According to GGA-PBE, a free-standing 2D crystal of Mo₂SSe₃Te₄W₂ (remark: doubtful) has a harmonic mean of the directional hole effective masses of 0.724 m_e. At the GGA-PBEsol level, AsB₃P₂ (I-4m2) shows a harmonic mean of the directional hole effective masses of 0.260 m_e. At the rev-vdW-DF2 level, a free-standing 2D crystal of CrSiTe₃ (R-3) (2-layer-thick film) shows a harmonic mean of the directional hole effective masses of 0.304 m_e and a largest atomic spin magnetic moment of 3.025 μB. At the GGA-PBEsol level, Al₅GaN₆ (C2/m) (remark: doubtful) shows a harmonic mean of the directional hole effective masses of 0.725 m_e. According to r²SCAN, Cu2InAlO4 (Pnnm) (remark: doubtful) has a harmonic mean of the directional hole effective masses of 3.259 m_e. At the r2SCAN+rVV10 level, GeSb2Se4 (R3m) (remark: doubtful: the gap is so narrow that the bands may be inverted) shows a harmonic mean of the directional hole effective masses of 0.189 m_e. According to r2SCAN+rVV10, Hf₃S₅Se₃Zr (Pm) has a harmonic mean of the directional hole effective masses of 0.316 m_e. According to DFT-LDA, LuO₆Sc₂Y (R3) (remark: doubtful) has a harmonic mean of the directional hole effective masses of 1.231 m_e. According to r²SCAN, CdHg₂S₆Zn₃ (P1) has a harmonic mean of the directional hole effective masses of 0.353 m_e and a mixing energy relative to ZnHgS₂ and ZnCdS₂ in the Cm structure of -0.180 meV atom⁻¹. According to GGA-PBE, GeBi2Te4 (R3m) has a harmonic mean of the directional hole effective masses of 0.238 m_e. According to LAK, HfO₄Zr (P2₁/c) has a harmonic mean of the directional hole effective masses of 1.982 m_e. At the GLLB-SC level, a free-standing 2D crystal of 4H-I₂Pb (1 ML) shows a harmonic mean of the directional hole effective masses of 1.256 m_e. According to r2SCAN+D3(BJ), Bi₄ClI₃S₄ (Pm) has a harmonic mean of the directional hole effective masses of 0.886 m_e and a mixing energy relative to BiSCl and BiSI in the Pnma structure of 8.308 meV atom⁻¹. At the DFT-LDA level, a sheet of 2H-SnS2 (P-3m1) (1 layer) shows a harmonic mean of the directional hole effective masses of 0.443 m_e. According to DFT-LDA, a free-standing 2D crystal of MoSeTe (P-3m1) (1 ML) has a harmonic mean of the directional hole effective masses of 0.855 m_e. At the GGA-PBEsol level, AlGa₃O₆ (Cm) (remark: doubtful) shows a harmonic mean of the directional hole effective masses of 3.389 m_e. At the r2SCAN+D3(BJ) level, F₄Pb (I4/mmm) (remark: doubtful) shows a harmonic mean of the directional hole effective masses of 3.593 m_e. According to r²SCAN, Ga₆NP₅ (P31m) has a harmonic mean of the directional hole effective masses of 0.293 m_e, a VRH shear modulus G of 62.46 GPa, an isotropic Young's modulus in the Voigt–Reuss–Hill (VRH) scheme of 154.7 GPa, a highest phonon frequency at q = 0 for the cell used in the calculation of 552.4 cm⁻¹, a mixing energy relative to GaN and GaP in the P63mc structure of 73.31 meV atom⁻¹ and a VRH Poisson's ratio of 0.238. According to r2SCAN+D4, Bi₂SSb₆Se₅Te₆ (Pm) has a harmonic mean of the directional hole effective masses of 0.170 m_e. At the PBE+D3 level, InGaAlAs3 (Pm) shows a harmonic mean of the directional hole effective masses of 0.090 m_e. According to DFT-LDA, a free-standing 2D crystal of Bi₃S₂ScSe₂Te₂ (remark: doubtful) has a harmonic mean of the directional hole effective masses of 0.708 m_e. At the r2SCAN+D3(BJ) level, 2H-SSeW shows a harmonic mean of the directional hole effective masses of 0.715 m_e. At the GGA-PBEsol level, Cd6SeTe5 (Cm) shows a harmonic mean of the directional hole effective masses of 0.147 m_e. At the GGA-PBEsol level, SSe₂Te₃Zn₆ (P31m) shows a harmonic mean of the directional hole effective masses of 0.215 m_e, a VRH shear modulus G of 25.84 GPa, an isotropic Young's modulus in the Voigt–Reuss–Hill (VRH) scheme of 67.39 GPa, a highest phonon frequency at q = 0 for the cell used in the calculation of 297.6 cm⁻¹ and a mixing energy relative to Zn₂SeTe and Zn₂STe in the P3m1 structure of -1.542 meV atom⁻¹. At the DFT-LDA level, Al₂N₅Sc₃ (Immm) shows a harmonic mean of the directional hole effective masses of 0.399 m_e. At the RPBE level, F₁₄GeSiTl₆ (Cmmm) (remark: doubtful) shows a harmonic mean of the directional hole effective masses of 1.189 m_e. At the r2SCAN+D4 level, GaInSSe (R3m) shows a harmonic mean of the directional hole effective masses of 0.283 m_e. At the PBE+D4 level, AsGa₂InP₂ (Imm2) shows a harmonic mean of the directional hole effective masses of 0.097 m_e. At the GGA-PBE level, Cd₂S₃Se₄Te₃Zn₈ (Pm) shows a harmonic mean of the directional hole effective masses of 0.379 m_e. At the DFT-LDA level, BaCa3Zr4O12 (P-42m) shows a harmonic mean of the directional hole effective masses of 0.938 m_e. At the GGA-PBEsol level, GaSc2AlO6 (R3) (remark: doubtful) shows a harmonic mean of the directional hole effective masses of 1.038 m_e. At the PBE+D3(BJ) level, MgCdGa4O8 (F-43m) (remark: doubtful) shows a harmonic mean of the directional hole effective masses of 0.950 m_e.